[WC] cubic CaZnGe (space group F-43m, No. 216): V/N = 21.1 Å^3/atom
[DFT (r2SCAN)] orthorhombic KAgO2 (space group Pmmm, No. 47): heat of formation = -0.82 eV atom⁻¹
[DFT-PBEsol] monoclinic Ca3La3Al2GaSi3 (space group C2, No. 5): longitudinal wave velocity of the polycrystalline aggregate = 4.997 km/s, polycrystalline transverse sound velocity = 2.899 km/s, Debye characteristic temperature from elastic data = 325.0 K
[DFT-PBEsol] hexagonal LiAuSi2 (space group P-6m2, No. 187): V/N = 29.2 Å^3/atom
[DFT (LDA)] tetragonal NbCo2Ni (space group P4/mmm, No. 123): total magnetic moment per atom = 0.17 μ_B/atom
[DFT-PBEsol] Ta2Ge (space group I4/mmm): density of electronic states g(E) within roughly 0.2 eV on either side of the Fermi level = 0.485 states/eV per atom, average band velocity magnitude at EF = 5.371 10⁵ m/s
[DFT (r2SCAN)] Ti4C5 (space group I4/m): V/N = 11.2 Å^3/atom
[B1WC] B1 AlN, -2% equibiaxial strain in (110): calculated band gap = 5.67 eV; vs expt.: unstrained AlN (2H, P63mc): band gap 6.2 eV (300 K)
[DFT-PBEsol] tetragonal ZrTiZn (space group I4mm, No. 107) (remark: without LO-TO splitting): highest phonon wavenumber at q = 0 (without LO–TO splitting) = 244 cm^-1
[PET-OMat-S (machine-learned potential)] CaLaAuNi (space group Amm2): V/N = 24.9 Å^3/atom
[MACE-MPA-0 (machine-learned potential)] cubic perovskite BaSiO3: V/N = 11.4 Å^3/atom
[DFT-PBEsol] rhombohedral RhAl3S6 (space group R-3, No. 148), uniaxial strain ∥ [0001]: +0.8%: strain energy = 0.330 meV/atom, σ (uniaxial, tension positive) = 0.776 GPa
[TASK] rhombohedral Ga2AlB2As5 (space group R3m, No. 160): effective mass of electrons = 0.22 m_0
[DFT (LDA)] chalcopyrite MgSiAs2, +3% equibiaxial strain in (001) (remark: without LO-TO splitting): highest phonon wavenumber at q = 0 (without LO–TO splitting) = 392 cm^-1
[DFT (r2SCAN)] monoclinic KMgCuS2 (space group P2/c, No. 13), P = 1.5 GPa: maximum distance from Mg to its first-shell neighbors = 2.462 angstrom, volume change = -5.901 %
[PET-MAD-S 1.6 (machine-learned potential)] monoclinic Ag2Sc2S3Se (space group C2, No. 5): lowest optical-branch frequency at the BZ center (negative for an imaginary mode) = 16.09 cm^-1
[DFT-PBEsol] orthorhombic La2TeSeHF (space group Imm2, No. 44): V/N = 21.3 Å^3/atom
[PET-OMat-S (machine-learned potential)] trigonal Mn5HgS2Te4 (space group P3m1, No. 156) (remark: not the ground state): lowest optical-branch frequency at the BZ center (negative for an imaginary mode) = 17.46 cm^-1
[DFT-PBEsol] tetragonal ordered MgS0.2Se0.8 (space group I4/mmm, No. 139), ε_biax = +1.5% in the (001) plane, all other strains zero: lowest optical-branch frequency at the BZ center (negative for an imaginary mode) = 63.62 cm^-1, ε∞ (isotropic average) = 6.423, directionally averaged long-wavelength refractive index = 2.534, birefringence (ne − no) = -0.018
[DFT (r2SCAN)] YWN3 (space group Pm), +1.2% biaxial strain in the (001) plane: maximum distance from Y to its first-shell neighbors = 2.375 angstrom, relative change in the (001) interplanar spacing = -0.932 %
[DFT (LDA)] hexagonal YPd2Al3 (space group P6/mmm, No. 191): V/N = 16.7 Å^3/atom
[DFT (r2SCAN)] tetragonal LiLa2AuO2Te2 (space group P-4m2, No. 115): calculated band gap = 1.55 eV
[PBEsol+DMFT] rhombohedral ordered Ti0.2Hf0.8 (space group R-3m, No. 166): largest long-lived d-shell local moment in the paramagnetic state = 0.700 μ_B, instantaneous d-shell moment (maximum over sites) = 1.752 μ_B, quasi-particle mass in units of the bare band mass = 1.233
[HSE12s+SOC] trigonal Hf2TiTe6 (space group P-3m1, No. 164), ε_biax = +2% in the (0001) plane, all other strains zero: density of electronic states g(E) within roughly 0.2 eV on either side of the Fermi level = 0.195 states/eV per atom
[DFT (r2SCAN)] β-HgS, uniaxial strain ∥ [001]: +0.5%: lowest optical-branch frequency at the BZ center (negative for an imaginary mode) = 157.0 cm^-1
[DFT-PBEsol] tetragonal Y2ZrP3 (space group I4/mmm, No. 139), -1% equibiaxial strain in (001): lowest optical-branch frequency at the BZ center (negative for an imaginary mode) = 103.9 cm^-1
[DFT-PBEsol] monoclinic La2LuScO6 (space group P21/c, No. 14): calculated band gap = 3.99 eV
[DFT (r2SCAN)] monoclinic MgPb3SeSTe2 (space group Pm, No. 6): lowest optical-branch frequency at the BZ center (negative for an imaginary mode) = 17.49 cm^-1
[DFT-PBEsol] monoclinic VP4 (space group C2/m, No. 12): heat of formation = -0.42 eV atom⁻¹
[PET-OMAD-S (machine-learned potential)] monoclinic Zn3AsBrCl2 (space group Pm, No. 6): bulk elastic modulus = 29 GPa
[HSE06+D3(BJ)] trigonal HfZrSnSe6 (space group P312, No. 149): heat of formation = -1.11 eV atom⁻¹
[PBEsol+SOC] MgZrRu4 (space group F-43m): density of electronic states g(E) within roughly 0.2 eV on either side of the Fermi level = 1.143 states/eV per atom